DFT results

crystal & symmetry & method & longitudinal sound speed in the polycrystalline material [km s⁻¹] & shear sound speed (polycrystalline) [km s⁻¹] & elastic Debye temperature θ$_D$ [K] \\
\hline
cerium sulfide (CeS) & Fm$\bar{3}$m & PET-OMat-S (machine-learned potential) & 4.542 & 2.569 & 298.7 \\